{"formula": "MnPt6Cr", "sg": "P4/mmm", "xc": "PBEsol", "density [g/cm³]": 18.37, "mean distance to the nearest neighbour [Å]": 2.723, "lattice constant a [Å]": 3.868, "lattice constant c [Å]": 7.718, "mean distance from the Mn site to its 12 nearest neighbours [Å]": 2.742}
{"formula": "cadmium metaniobate (CdNb2O6)", "sg": "C2/m", "case": "(001)-plane biaxial strain: -3.6%", "xc": "DSH", "onset of strong absorption (10 per μm) [eV]": 6.622, "reflectance at 589 nm [%]": 11.38, "refractive index at 589 nm": 2.018, "extinction coefficient at 589 nm": 0.000, "refractive index at 193 nm": 2.742, "extinction coefficient at 193 nm": 0.035}
{"formula": "AlCu6Ge", "sg": "P4/mmm", "xc": "PET-OMat-S (machine-learned potential)", "energy of formation [eV/atom]": -0.09}
{"formula": "KLaF4", "sg": "P4/mmm", "xc": "TASK", "remark": "doubtful", "hole mass (harmonic mean over directions) [m_e]": 2.947}